Q: What does rev-vdW-DF2 give for an ordered monolayer of the phosphonic acid C2H7O3P (R-PO(OH)2 → RPO3H* + ½ H2, R = ethyl) on pristine Ir(111) (remark: not checked against measurements; a thicker slab probably binds a little more strongly; a small difference, which magnifies errors)?
A: The grafting energy per additional molecule between grafting densities of 3.93 and 4.49 nm⁻² (negative = favourable) is -0.9 eV and the grafting energy per additional molecule between grafting densities of 4.49 and 5.24 nm⁻² (negative = favourable) is -1.1 eV.

Task: estimate the r2SCAN with half a core hole result for an O atom (neighbours Ga at 1.82 Å (which has 4 O), Ga at 1.83 Å (4 O), Zn at 2.11 Å (5 O); 2.65 Å from the defect) at an O vacancy (charge +2; the missing O was bonded to 3 Ga; nearest metals Ga at 2.3 Å, Ga at 2.3 Å, Ga at 2.6 Å, Ga at 2.8 Å and Ga at 3.5 Å) in amorphous gallium zinc oxide with an atomic Ga:Zn ratio of 5:1 (1 eV broadening, energy scale calibrated to ZnO's measured peak) (remark: such values missed their lab check; a learned potential made the glass).
Answer: oxygen K-edge photoabsorption onset (defined by σ reaching 0.25 Mb) 532.37 eV, center of gravity of the O K-edge absorption from 528 to 548 eV 539.09 eV, O K-edge XAS peak position (1st of 3 peaks) 535.5 eV, energy of the 2nd of 3 peaks in the O K-edge XANES 537.2 eV and O K-edge absorption peak energy (3rd of 3 peaks) 541.8 eV

Q: What does PBE0-D3(BJ)/SMD//B3LYP-D4 give for the cleavage of the Si–O bond by aqueous F⁻ in the Si(OH)2F-OSi(OH)3 cluster model of SiO2 (no further explicit waters, etchant at 1 mol/L, associative path) (remark: this method missed its lab check; with so few waters the separated reactants lie too high, so the etchant seems too reactive)?
A: The ΔGRC relative to isolated reactants (T = 25 °C) is -75.6 kJ/mol, the Gibbs free energy of the first transition state (Si-F bond formation) relative to the separated reactants at 25 °C is -57.3 kJ/mol, the free energy of the adduct intermediate relative to the isolated reactants at 25 °C is -77.9 kJ/mol, the free-energy change from the separated reactants to the second transition state (Si–O bond scission accompanied by hydrogen transfer) at 25 °C is -13.1 kJ/mol and the product-complex free energy at 25 °C, referenced to the free reactants is -55.1 kJ/mol.

Task: estimate the r2SCAN ΔSCF on r2SCAN+rVV10 geometries result for a Ga atom (in C2H5Ga; bonded to C, and to 3 N of the surface) of reacted GaEt3 (split into C2H5Ga (on N) and 2 × C2H5 (on Si)) on adsorbate-free β-Si3N4(0001) (coverage 0.67 per nm²) (remark: not checked against measurements; the surface is metastable, as it has a lower form; other products may be lower).
Answer: shift in Ga 2p3/2 binding energy from Ga bonded to 3 C in gas-phase GaEt3 0.20 eV, initial-state part of the Ga 2p3/2 shift (relative to Ga bonded to 3 C in gaseous GaEt3) 1.48 eV and final-state (screening) part of the Ga 2p3/2 shift (relative to Ga bonded to 3 C in gaseous GaEt3) -1.28 eV

Task: estimate the r2SCAN result for the Al_La–Zr_La pair in hexagonal La2O3 (charge +1, atom: Zr with 6 O at 2.11 to 2.22 Å, part of the defect).
Answer: ground-state q_Bader(Zr) 2.61 e

Task: estimate the r2SCAN result for SiC in F-43m, no. 216 (under a constant hydrostatic tension of 2 GPa, in tension along [100], other stresses relaxed, stress and strain counted from the hydrostatic state).
Answer: enthalpy per atom at 1% tensile strain relative to zero strain 1.1 meV/atom, enthalpy per atom at 2.5% tensile strain relative to zero strain 7.1 meV/atom, enthalpy per atom at 5% tensile strain relative to zero strain 28.8 meV/atom, enthalpy per atom at 7.5% tensile strain relative to zero strain 65.4 meV/atom, enthalpy per atom at 10% tensile strain relative to zero strain 116.7 meV/atom and enthalpy per atom at 12.5% tensile strain relative to zero strain 182.6 meV/atom

Q: What does r2SCAN+rVV10//rev-vdW-DF2 give for Ni(dmap)2 adsorbed on Ni/Si-terminated NiSi(111) precovered with 2.6 H per nm² (1.54 nm² cell, dmap: 1-dimethylamino-2-propoxide) (remark: the same calculation in rev-vdW-DF2 missed its lab check on clean surfaces)?
A: The Ead (negative = bound) is -4.28 eV.

Q: What does DD-r2SCAN give for the Ge_Si–Sn_Si pair in α-quartz SiO2 in P3221, no. 154 (net spin 0 μB at charge 0 and 1 μB at charge -1) (remark: the same atoms are lower as another defect; one vibration describes it poorly; such values missed their lab check)?
A: The Huang–Rhys factor in charge state 0, starting from the geometry of charge state -1 is 91, the accepting-mode phonon energy ħΩ for charge state 0, along the 0/-1 configuration coordinate is 22 meV, the Huang–Rhys factor in charge state -1, starting from the geometry of charge state 0 is 56, the accepting-mode phonon energy ħΩ for charge state -1, along the 0/-1 configuration coordinate is 28 meV and the emission FWHM at 0 K for hole capture in charge state -1 is 0.66 eV.

Task: estimate the transition-state theory on r2SCAN+rVV10 result for the reaction Si-O + HBr → Si-Br + H-O of one molecule with one Si-O bond in BPSG (Si28B6P4O75 model, Si:B:P = 14:3:2) (at one 1.62 Å bond picked for a low transition state, with the attacked Si bonded to 4 O, and the leaving O to 1 B and 1 Si at an angle of 123° to the bond) (remark: not checked against measurements; the glass is a bond-switching model; rough, as the saddle's unstable mode wasn't resolved; a higher saddle may lie on the way; no tunnelling or back reaction).
Answer: lg A at 900 °C (prefactor A in s⁻¹, incl. ZPVE contribution) 11.3

Q: What does HSE06 give for the Gd_Si defect in diamond cubic Si (remark: not converged with the cell's size; a charge may not be stable; unreliable, as a larger cell changes the relaxation energy greatly; not checked against measurements)?
A: The E_rel (h⁺ capture at q = -1) is 0.21 eV.

Task: estimate the r2SCAN result for an In atom (bonded to 5 O at 2.06 to 2.28 Å) in non-crystalline In–Ga–Zn oxide with [In]:[Ga]:[Zn] = 10:1:1 (defect-free, quenched sample 6) (remark: such values missed their lab check, which had only other elements; a learned potential made the glass).
Answer: C_Q(¹¹⁵In) 177 MHz and ηQ 0.41

Task: estimate the HSE06 on r2SCAN geometries result for an O atom (bonded to 3 Ga; 3.46 Å from the defect) at an O vacancy (charge +2; the missing O was bonded to 3 Ga; nearest metals Ga at 2.3 Å, Ga at 2.3 Å, Ga at 2.5 Å, Ga at 3.1 Å and Ga at 3.1 Å) in Ga2O3 (amorphous) (remark: such values missed their lab check; a learned potential made the glass).
Answer: ¹⁷O QCC (C_Q) 6.48 MHz

Q: What does PBEsol give for rutile TiO2 with 2 Ga for Ti and 1 O vacancy in 8 formula units (lowest arrangement found, (110) film clamped to the lattice of RuO2, space group P1) (remark: not checked against measurements; for one orientation of the dopants; the film keeps a shear from its dopants' order)?
A: The in-plane strain ε∥ applied via the basal lattice parameter (> 0 for tension) is -2.78 % and the in-plane strain imposed via lattice parameter c (positive = tensile) is 4.24 %.

Task: estimate the r2SCAN result for an O atom (bonded to 3 Ga and 1 Zn; 3.02 Å from the defect) at interstitial H (charge -1; as H on metal; nearest metals Ga at 1.6 Å, Zn at 2.1 Å, In at 2.8 Å, Zn at 3.0 Å and Zn at 3.2 Å) in non-crystalline In–Ga–Zn oxide with [In]:[Ga]:[Zn] = 1:2:1 (remark: such values missed their lab check; a learned potential made the glass; usually not the lowest form at this charge).
Answer: ¹⁷O QCC (C_Q) 3.87 MHz and ηQ 0.29

Q: What does ωB97M-V//ωB97X-D3(BJ) give for the gas-phase ion-pair formation e⁻ + Mg(EtCp)(NH2) → Mg(NH2)⁺ + EtCp⁻ + e⁻ (remark: not checked against measurements)?
A: The thermodynamic threshold energy at 0 K is 8.87 eV.

Task: estimate the r2SCAN+rVV10 result for (Sr, Zr) co-substituted perovskite BaTiO3 (2 Sr on Ba sites and 2 Zr on Ti sites per 8 formula units) (one quasi-random cell, stress-free, space group Cm) (remark: not checked against measurements).
Answer: effective number of neighbours coordinating barium 11.8, largest Ba displacement magnitude u_max from ideal positions 0.12 angstrom, average distance from Ti to its bonded neighbors 1.932 angstrom, d_min of Ti bonds 1.830 angstrom, effective number of neighbours coordinating titanium 4.9 and largest Ti displacement magnitude u_max from ideal positions 0.22 angstrom